First-principles data

reaction Zr(N(CH3)2)2* + H* → Zr(N(CH3)2)* + HN(CH3)2* on Si-terminated ZrSi2(021) (axes c < a < b) by harmonic transition-state theory on rev-vdW-DF2 (remark: this method missed its lab check on barriers; the saddle is only one stage's, and another may be higher; DFT didn't follow the whole path) → log₁₀(k1/s⁻¹), forward step, per site with θ = 1 for each adsorbed reactant, T = 200 °C 1.9, log₁₀(k1/s⁻¹), forward step, per site with θ = 1 for each adsorbed reactant, T = 300 °C 3.9, log₁₀(k1/s⁻¹), forward step, per site with θ = 1 for each adsorbed reactant, T = 400 °C 5.3, common logarithm of the rate constant of the back reaction in s⁻¹ per site, at 300 °C and unit coverages 8.9